DFT results

According to HSE06, ZnTi (P4/nmm) (on the lattice of TiAg) (remark: doubtful) has a mean Fermi velocity ⟨vF⟩ of 3.463 10⁵ m/s.